DFT results

When an In atom (bonded to 6 O; to 5 O without the defect; 3.95 Å from the defect) at an O vacancy (charge +2; the missing O was bonded to 1 In, 1 Ga and 1 Zn; nearest metals Ga at 2.1 Å, Zn at 2.1 Å, In at 2.5 Å, Ga at 3.0 Å and Zn at 3.4 Å) in amorphous InGaZnO4 is calculated with DFT (r2SCAN) (remark: such values missed their lab check, which had only other elements; a learned potential made the glass), the ¹¹⁵In NMR quadrupolar coupling parameter C_Q is -219 MHz and the asymmetry parameter of the nuclear quadrupole interaction is 0.54.